Calculated properties

With r2SCAN, we obtain for neutral Cu on the Ag site (Cu_Ag) in intermetallic AgCu5 [P4/mmm] (54-atom cell) an average outward displacement of the defect's nearest neighbors of -0.051 Å and a largest displacement of a host atom of 0.052 Å.
Calculations on a Lu substitutional on Rh (Lu_Rh) in intermetallic Ti2Rh [I4/mmm] (1 in 9) with OFR2 (remark: doubtful: it includes the strain energy of another functional's geometry) yield a substitution energy of 3.78 eV.
Calculations on a (100)-oriented surface of zirconium tantalum nitride (ZrTaN3) [Pnma] (11.4 Å film) with HSE06 yield a theoretical minimum direct energy gap of 1.128 eV.
Calculations on MoCrAsP3 [Cm] with HSE06 yield a formation energy of -0.24 eV/atom.
Calculations on Ca substituting for Lu in scheelite-type LuVO4 [I41/a] (1 in 4) with r2SCAN yield a cell length a of 4.993 Å, a lattice parameter c of 11.10 Å, a mean dopant–neighbour distance over the 8 closest atoms of 2.411 Å and a relative variation of the volume per atom of 1.928 %.
Calculations on a Na substitutional on Li (Na_Li) in lithium uranium oxide (LiUO3) [R3c] (1 in 8) with HSE06 yield a theoretical occupied-unoccupied gap of 3.447 eV, a net magnetic moment of the simulation cell (spin only) of 8 μB and a largest on-site spin moment of 1.077 μB.
With r2SCAN, we obtain for Cu14InGa [P4/mmm] a cell length a of 5.236 Å and a lattice parameter c of 7.158 Å.
Calculations on a (110)-oriented surface of intermetallic Ti3FeRh2 [P4/mmm] (4.1 Å film) with r2SCAN (remark: doubtful) yield a DOS near EF (about ±0.2 eV) of 0.745 states/eV per atom.